Computed values

PBEsol gives orthorhombic Al2GaBAs4 [Pmm2] a compression modulus of 81 GPa.

LDA gives rhombohedral Li3TaS3Te [R3m] a computed VBM–CBM gap of 2.5 eV.